r2SCAN predicts that VW5Sn (I4/mmm) has a shear modulus of 115 GPa and a Young's modulus of 290 GPa.
r2SCAN predicts that RbNa2CaPd6B2 (P6/mmm) has a density of 6.27 g/cm³, an energy above competing phases of 50 meV/atom, a cohesive energy of 3.86 eV/atom and a states at Fermi level of 0.19 per eV per atom.
r2SCAN predicts that a neutral N vacancy in ScNiBN (P4/nmm) (N-rich) has a formation energy of 3.33 eV.
r2SCAN predicts that BiTa4Na (P4/nmm, #129) has a formation energy of -0.03 eV/atom.
r²SCAN+rVV10 gives Bi3Zr5 (P63/mcm, #193) a formation energy of -0.43 eV/atom.
DD-RSH-CAM with spin-orbit coupling predicts that N-Nb2O5 (C2/m) has a computed band gap of 3.83 eV. In experiments on Nb2O5 (phase not stated), the band gap is 3.4 eV (n-type).
r²SCAN+rVV10 predicts that ScGeTe (P4/nmm, #129) has a shear modulus of 45 GPa and a Young's modulus of 111 GPa.
r²SCAN+U gives Ni2K2O3 (I213, #199) a density of 2.98 g/cm³ and an energy above competing phases of 159 meV/atom.
r2SCAN predicts that MgSn2F9 (P-1) has a hole self-trapping energy of 1.34 eV and a depth of the self-trapped hole's level of 2.71 eV.
r2SCAN predicts that Be2La2SiO7 (C2/c, #15) has a magnetic moment of 0.00 μB/atom.
r2SCAN predicts that the (101) surface of Zr2ON2 (Fddd) has a surface energy of 1.17 J/m2.
r2SCAN predicts that Mo8GeSi15 (P4mm, #99) has a formation energy of -0.44 eV/atom.